Q: What does PBE+D3(BJ) give for Hf2SnPtS8 in P2/m, #10 (-0.8% uniaxial strain along [100])?
A: The cell volume per atom is 20.9 Å³/atom.

Q: What does PBE+D3(BJ) give for WMo2VTe8 in Pm, #6 (+2.4% biaxial strain in the (001) plane, other dimensions held)?
A: The ⟨d_NN⟩ is 2.727 Å, the shortest center-to-vertex distance in the Te coordination polyhedron is 2.666 Å and the longest Te bond length in the first coordination shell is 2.858 Å.

Task: estimate the r2SCAN+D3(BJ) result for MgSn2ZnO4 in P4/nmm, #129.
Answer: formation enthalpy -1.64 eV atom⁻¹

Task: estimate the PBE+D3 result for ZnGa2As2 in Cmmm, #65.
Answer: calculated VBM–CBM gap 0.00 eV

Task: estimate the PBE result for Cu2NiSn in Pmmn, #59.
Answer: electronic DOS in a window of about ±0.2 eV centered on the Fermi energy 0.442 states/eV per atom

Q: What does PBEsol give for Au5Cu3Sn8 in P2/m, #10 (+1% uniaxial strain along [001])?
A: The longest Au bond length in the first coordination shell is 2.907 Å and the mean strain normal to the load axis is -0.283 %.

Q: What does WC give for LuVO3 in Pm-3m, #221 (remark: doubtful)?
A: The magnetic moment per atom is 0.10 μ_B/atom.

Q: What does rev-vdW-DF2 give for 2H-WSe2 (+0.75% biaxial strain in the (0001) plane)?
A: The relative change in the (0001) interplanar spacing is -0.344 %.

Task: estimate the non-SCC DFTB (tight binding) result for 3C-SiC in F-43m (-0.5% uniaxial strain along [001]).
Answer: E_strained − E_unstrained 0.291 meV atom⁻¹ and stress along the uniaxial loading direction (positive for tension) -1.769 GPa

Q: What does PBE give for a sheet of VWSe4 (on the lattice of MoWSe4) (remark: doubtful)?
A: The spin polarization near E_F is -21.98 %.

Task: estimate the r2SCAN result for HfZrO4 in I-4m2, #119.
Answer: cell volume per atom 14.1 Å³/atom

Task: estimate the PET-OMAD-S (machine-learned potential) result for YIn2N3 in P-3m1 (remark: without LO-TO splitting).
Answer: highest-frequency Γ mode without LO–TO splitting 554 cm-1

Task: estimate the r2SCAN result for PdPt2Co3O6 in C2/m (at 4 GPa).
Answer: unit-cell parameter a 4.865 Å, lattice constant b 8.427 Å, c-axis length 6.136 Å, theoretical density 10.53 g cm⁻³, ⟨d_NN⟩ 1.913 Å and shortest center-to-vertex distance in the Co coordination polyhedron 1.885 Å

Q: What does r2SCAN give for MoRu3 in P63/mmc?
A: The cell volume per atom is 14.0 Å³/atom.

Q: What does optB88-vdW give for NbSiC2 in P63mc, #186?
A: The bulk modulus B_0 is 187 GPa.

Task: estimate the PET-OMAD-S (machine-learned potential) result for L10 NiCu.
Answer: frequency of the lowest Γ-point optical mode (negative values denote imaginary frequencies) 193.5 cm-1